First-principles data

At the PBE+D4 level, AlBN2 in Amm2 (remark: doubtful: it includes the strain energy of another functional's geometry) shows an E_form of -0.84 eV per atom.
According to DFT (PBEsol), YInN2 in P-3m1 has an E_form of -0.87 eV per atom.
According to DFT (PBE), Hf2GeSiO8 in Pmmm has an E_form of -2.64 eV per atom.
According to LAK, Mg3Zn4O7 in Cm (Cm chemical order, 43% hetero-pairs) (remark: doubtful: it includes the strain energy of another functional's geometry) has an E_form of -2.27 eV per atom.
According to PET-OMat-S+D3(BJ) (machine-learned potential), TiSiC2 in P3m1 has an E_form of -0.15 eV per atom.
At the DFT (PBE) level, Sr2ZrTiO6 in Amm2 (remark: doubtful: it includes the strain energy of another functional's geometry) shows an E_form of -3.19 eV per atom.
At the MACE-MPA-0+D3(BJ) (machine-learned potential) level, CaSrZr2O6 in Cmmm shows an E_form of -3.44 eV per atom.
When GaPO4 (P3121) is measured, the formation enthalpy is -1413 kJ/mol (trigonal). According to DFT-LDA, berlinite-type GaPO4 (remark: doubtful: it includes the strain energy of another functional's geometry) has an E_form of -2.44 eV per atom.
At the DFT (PBEsol) level, TaTi2N3 in Cm shows an E_form of -1.52 eV per atom.
At the DFT (PBE) level, PrPtNiGa2 in P2_1/c shows an E_form of -0.69 eV per atom.
According to r2SCAN+rVV10, Mo4Te3 in R-3m (remark: doubtful: it includes the strain energy of another functional's geometry) has an E_form of 0.42 eV per atom.
At the DFT (r2SCAN) level, MgHgH3F in Amm2 shows an E_form of -0.59 eV per atom.